According to r2SCAN+D3(BJ), a sodium atom occupying a magnesium lattice site (NaMg) (6-fold site) in majindeite (Mg$_{2}$Mo$_{3}$O$_{8}$) (1-in-4 replacement) (remark: doubtful: this method may have relaxed the cell to another structure than the given one) has a substitution energy of 2.54 eV.
According to BEEF-vdW, a barium atom occupying an yttrium lattice site (BaY) in CaC2-type YC$_{2}$ (1-in-8 replacement) has a substitution energy of 2.02 eV.
At the DFT-r2SCAN level, Zn substituting for Ta in Ba3SrTa2O9 (P-3m1) (1 in 4) shows a substitution energy of 11.59 eV.
According to DFT-PBEsol, a ruthenium atom occupying a copper lattice site (RuCu) in stannite Cu$_{2}$CdSnSe$_{4}$ (1-in-8 replacement) (remark: doubtful) has a substitution energy of 2.16 eV.
According to HSE06+D3(BJ), an antimony atom occupying a selenium lattice site (SbSe) (site 9 of 9) in Ta$_{4}$MoSSe$_{9}$ (Cm, no. 8) (1-in-27 replacement) (remark: doubtful: this method may have relaxed the cell to another structure than the given one) has a substitution energy of 1.83 eV.
According to DFT-HSE06, a bismuth atom occupying a selenium lattice site (BiSe) (next to 3 Cd and 3 Mg) in MgCd$_{2}$SSe$_{2}$ (P3m1, no. 156) (1-in-18 replacement) (remark: doubtful: it includes the strain energy of another functional's geometry) has a substitution energy of 3.20 eV.
According to DFT-PBEsol, an indium atom occupying a manganese lattice site (InMn) (next to 4 Co and 4 Mn) in inverse Heusler Mn$_{2}$CoGa (F-43m, no. 216) (1-in-16 replacement) (remark: doubtful) has a substitution energy of 1.82 eV.
At the DFT-PBEsol level, a rhodium atom occupying a silicon lattice site (RhSi) in full-Heusler Co$_{2}$FeSi (1-in-8 replacement) shows a substitution energy of 1.26 eV.
At the DFT-r2SCAN level, a boron atom occupying a silicon lattice site (BSi) in Hf$_{2}$ZrSiC$_{4}$ (P3m1, no. 156) (1-in-4 replacement) shows a substitution energy of 1.84 eV.
According to DFT-PBEsol, an iron atom occupying a titanium lattice site (FeTi) in TiAu$_{2}$ intermetallic (I4/mmm, no. 139) (1-in-9 replacement) has a substitution energy of 1.90 eV.
According to SevenNet-l3i5 (machine-learned potential), an aluminum atom occupying a gallium lattice site (AlGa) in Mg$_{2}$PdGa$_{3}$ intermetallic (P6$_{3}$/mmc, no. 194) (1-in-18 replacement) has a substitution energy of -0.15 eV.
At the DFT-HSE06 level, As substituting for Cu in Ba2CuO3 (Immm) (1 in 5) shows a substitution energy of -1.96 eV.
According to DFT-HSE06, a zinc atom occupying a tantalum lattice site (ZnTa) in B-Ta$_{2}$O$_{5}$ (1-in-12 replacement) has a substitution energy of 11.88 eV.
At the rev-vdW-DF2 level, an iron atom occupying a niobium lattice site (FeNb) in tungsten niobium sulfide (WNbS$_{4}$) (P-6m2, no. 187) (1-in-4 replacement) shows a substitution energy of 1.51 eV.
According to r2SCAN+D4, an arsenic atom occupying a tellurium lattice site (AsTe) (site 1 of 2) in Cd$_{3}$Hg$_{3}$S$_{4}$Te$_{2}$ (P3m1, no. 156) (1-in-6 replacement) has a substitution energy of 0.72 eV.
At the DFT-HSE06 level, a chlorine atom occupying an oxygen lattice site (ClO) (site 3 of 3) in Ca$_{3}$SiO$_{5}$ (P6$_{3}$mc, no. 186) (1-in-20 replacement) shows a substitution energy of 5.18 eV.
At the r2SCAN+D3(BJ)-ATM level, a niobium atom occupying a selenium lattice site (NbSe) in CuSeO$_{4}$ (C2/c, no. 15) (1-in-6 replacement) shows a substitution energy of -5.27 eV.
At the DFT (LDA) level, Ti substituting for Sn in CaBi2SnO6 (R3) (1 in 4) shows a substitution energy of -4.67 eV.
At the BEEF-vdW level, As substituting for Ge (next to 2 Ir and 2 Ni) in La2Ni3IrGe4 (Cmm2) (1 in 12) (remark: doubtful: it includes the strain energy of another functional's geometry) shows a substitution energy of -0.17 eV.
According to r2SCAN+rVV10, a silver atom occupying a copper lattice site (AgCu) (site 2 of 4) in ζ-Cu$_{10}$Sn$_{3}$ (P6$_{3}$/m, no. 176) (1-in-20 replacement) has a substitution energy of 0.37 eV.
At the DFT-r2SCAN level, a tin atom occupying a gallium lattice site (SnGa) in CoGaB$_{2}$O$_{6}$ (R-3, no. 148) (1-in-4 replacement) (remark: doubtful: the cells may be in different spin or electronic states, so their differences needn't come from the stated change) shows a substitution energy of 1.49 eV.
At the DFT-r2SCAN level, a gold atom occupying a silicon lattice site (AuSi) in cobalt hafnium silicide (Co$_{2}$HfSi$_{2}$) (I4/mmm, no. 139) (1-in-10 replacement) shows a substitution energy of 2.64 eV.
At the DFT-PBEsol level, a lead atom occupying a gallium lattice site (PbGa) in molybdenum gallium selenide (Mo$_{3}$GaSe$_{3}$) (P6$_{3}$/m, no. 176) (1-in-4 replacement) (remark: doubtful) shows a substitution energy of 0.21 eV.
According to DFT-HSE06, Os substituting for Fe (next to 3 Co, 7 Fe and 4 Ga) in Fe4CoGa2 (R-3m) (1 in 16) (remark: doubtful: it includes the strain energy of another functional's geometry) has a substitution energy of 0.08 eV.